First-principles data

compound	symmetry	method	result
SrPd2SiAs	I4mm, tetragonal	HSE12	elastic constant C33 166.3 GPa; elastic constant C44 56.40 GPa; Voigt-Reuss-Hill Poisson ratio ν_VRH 0.295; longitudinal sound speed in the polycrystalline material 4.846 km/s; transverse elastic wave velocity in the polycrystal 2.615 km/s; θD from elastic constants 326.5 K
Ag6TeO6 (silver orthotellurate)	R-3, rhombohedral	r²SCAN	direction-averaged hole mass mh (harmonic mean) 1.433 m0